Computed values

[r2SCAN meta-GGA] PdPtGe4 (Pnc2, No. 30): plasma energy = 3.73 eV, RMS Fermi velocity = 6.18 ×10⁵ m/s, λ × ρ0 = 23.3 ×10⁻¹⁶ Ω m², minimum plasma energy ħω_p = 3.06 eV, plasma frequency along the direction where it is highest = 4.19 eV, product of bulk resistivity and mean free path (ρ0λ) along the optimal axis = 19.0 ×10⁻¹⁶ Ω m²
[r2SCAN meta-GGA] Rh3PtGe4 (Pm, No. 6): plasma energy = 3.61 eV, RMS Fermi velocity = 5.17 ×10⁵ m/s, λ × ρ0 = 21.8 ×10⁻¹⁶ Ω m², minimum plasma energy ħω_p = 1.78 eV, plasma frequency along the direction where it is highest = 5.36 eV, product of bulk resistivity and mean free path (ρ0λ) along the optimal axis = 10.8 ×10⁻¹⁶ Ω m²
[r2SCAN meta-GGA] Fe4ZnAl (Cmcm): plasma energy = 5.77 eV, RMS Fermi velocity = 6.12 ×10⁵ m/s, λ × ρ0 = 10.8 ×10⁻¹⁶ Ω m², minimum plasma energy ħω_p = 5.47 eV, plasma frequency along the direction where it is highest = 6.10 eV, product of bulk resistivity and mean free path (ρ0λ) along the optimal axis = 8.33 ×10⁻¹⁶ Ω m²
[r2SCAN meta-GGA] Ir3PtGe4 (Pm, No. 6): plasma energy = 3.94 eV, RMS Fermi velocity = 5.54 ×10⁵ m/s, λ × ρ0 = 19.4 ×10⁻¹⁶ Ω m², minimum plasma energy ħω_p = 2.27 eV, plasma frequency along the direction where it is highest = 5.55 eV, product of bulk resistivity and mean free path (ρ0λ) along the optimal axis = 10.9 ×10⁻¹⁶ Ω m²
[r2SCAN meta-GGA] Y3GeO2 (Immm, No. 71): plasma energy = 4.05 eV, RMS Fermi velocity = 5.44 ×10⁵ m/s, λ × ρ0 = 18.0 ×10⁻¹⁶ Ω m², minimum plasma energy ħω_p = 3.32 eV, plasma frequency along the direction where it is highest = 4.43 eV, product of bulk resistivity and mean free path (ρ0λ) along the optimal axis = 14.8 ×10⁻¹⁶ Ω m²
[r2SCAN meta-GGA] CuAgIn (Pnma, No. 62): plasma energy = 7.03 eV, RMS Fermi velocity = 11.9 ×10⁵ m/s, λ × ρ0 = 12.3 ×10⁻¹⁶ Ω m², minimum plasma energy ħω_p = 6.38 eV, plasma frequency along the direction where it is highest = 7.34 eV, product of bulk resistivity and mean free path (ρ0λ) along the optimal axis = 11.4 ×10⁻¹⁶ Ω m²
[r2SCAN meta-GGA] DyPt4In (F-43m, No. 216): plasma energy = 3.73 eV, RMS Fermi velocity = 4.07 ×10⁵ m/s, λ × ρ0 = 15.0 ×10⁻¹⁶ Ω m²
[r2SCAN meta-GGA] O3-lithium titanium disulfide: plasma energy = 1.79 eV, RMS Fermi velocity = 2.94 ×10⁵ m/s, λ × ρ0 = 46.7 ×10⁻¹⁶ Ω m², minimum plasma energy ħω_p = 0.10 eV, plasma frequency along the direction where it is highest = 2.19 eV, product of bulk resistivity and mean free path (ρ0λ) along the optimal axis = 31.2 ×10⁻¹⁶ Ω m²
[r2SCAN meta-GGA] Tl2Pd2US4 (C2/m): plasma energy = 1.08 eV, RMS Fermi velocity = 2.24 ×10⁵ m/s, λ × ρ0 = 106 ×10⁻¹⁶ Ω m², minimum plasma energy ħω_p = 0.49 eV, plasma frequency along the direction where it is highest = 1.67 eV, product of bulk resistivity and mean free path (ρ0λ) along the optimal axis = 50.0 ×10⁻¹⁶ Ω m²
[r2SCAN meta-GGA] TiNb14Sn (P4/mmm): plasma energy = 4.96 eV, RMS Fermi velocity = 3.83 ×10⁵ m/s, λ × ρ0 = 8.19 ×10⁻¹⁶ Ω m², minimum plasma energy ħω_p = 4.94 eV, plasma frequency along the direction where it is highest = 5.01 eV, product of bulk resistivity and mean free path (ρ0λ) along the optimal axis = 8.04 ×10⁻¹⁶ Ω m²
[r2SCAN meta-GGA] SrCaLa2Ir (P4/mmm, No. 123): plasma energy = 2.53 eV, RMS Fermi velocity = 3.91 ×10⁵ m/s, λ × ρ0 = 31.9 ×10⁻¹⁶ Ω m², minimum plasma energy ħω_p = 2.15 eV, plasma frequency along the direction where it is highest = 2.70 eV, product of bulk resistivity and mean free path (ρ0λ) along the optimal axis = 28.4 ×10⁻¹⁶ Ω m²
[r2SCAN meta-GGA] MnFeIrGa (F-43m, No. 216): plasma energy = 3.62 eV, RMS Fermi velocity = 3.74 ×10⁵ m/s, λ × ρ0 = 15.6 ×10⁻¹⁶ Ω m²